First-principles data

Compound & Space group & Case & Theory & Result \\
\hline
orthorhombic LaPtInSi$_2$ & #25 & -1% uniaxial deformation along [100] & PET-OMat-S (machine-learned potential) & E(ε) − E(0) 0.566 meV per atom; σ (uniaxial, tension positive) -0.914 GPa \\
Zn4Te3Se & Pm-3m & - & SevenNet-0 (machine-learned potential) & lowest optical phonon frequency at Γ (imaginary shown as negative) -98.87 cm⁻¹ \\